Computed values

ordered AlAs0.75P0.25 [P-43m]
functional: DFT-HSE06
remark: doubtful: it includes the strain energy of another functional's geometry
mixing enthalpy with respect to F-43m AlAs and F-43m AlP: 6.414 meV/atom